Simulation summary

When AuCrSeS (space group R3m, No. 160) (transition: Néel) is calculated with r2SCAN fit to orders, mean field, the mean-field Néel temperature T_N from energy mapping is 151 K.
When Mn$_3$SeS$_2$ (space group I4/mmm, No. 139) (transition: Néel) is calculated with r2SCAN+rVV10 fit to orders, the mean-field Néel temperature T_N from energy mapping is 326 K, the Curie–Weiss temperature Θ$_{CW}$ from exchange parameters fitted to magnetic orderings is -537 K, the width of the magnon spectrum from mapping the energies of magnetic orders onto a spin model is 42 meV and the magnon velocity v$_m$ by energy-mapping analysis is 18.3 km/s.